Computed values

We ran r2SCAN+rVV10 on orthorhombic Ag5 Cl2 P1 S4 [Amm2] and found that its density is 5.06 g/cm³, its energy above competing phases is -10 meV/atom and its cohesive energy is 3.26 eV/atom.
When Ga3 O7 P1 (R3m) is measured, the density is 4.807 g/cm³ (single crystal, 293 K, X-ray density, single-crystal XRD). We ran r²SCAN on rhombohedral Ga3 O7 P1 [R3m] and found that its density is 4.81 g/cm³, its energy above competing phases is -2 meV/atom and its cohesive energy is 5.10 eV/atom.
We ran r²SCAN on tetragonal N1 Ni1 Sr1 [P4$_{2}$/mmc] and found that its density is 5.36 g/cm³ and its cohesive energy is 4.38 eV/atom.
When hexagonal Mg3 O1 [P6$_{3}$/mmc] is calculated with PBE, the density is 2.30 g/cm³, the energy above competing phases is 202 meV/atom, the cohesive energy is 3.04 eV/atom and the states at Fermi level is 0.25 per eV per atom.
When cubic H1 Ti1 [Fm$\bar{3}$m] is calculated with PBEsol, the density is 4.56 g/cm³ and the states at Fermi level is 0.93 per eV per atom.
When Cs2PbClF3 [I4mm] is calculated with r2SCAN+rVV10, the density is 4.88 g/cm³, the energy above competing phases is 48 meV/atom and the cohesive energy is 3.82 eV/atom.
We ran r²SCAN on MgAuN [F-43m] and found that its density is 9.19 g/cm³ and its states at Fermi level is 0.22 per eV per atom.
We ran r²SCAN on D019 Fe3Sn [P63/mmc] and found that its density is 8.38 g/cm³, its energy above competing phases is 64 meV/atom, its cohesive energy is 4.25 eV/atom and its states at Fermi level is 0.56 per eV per atom.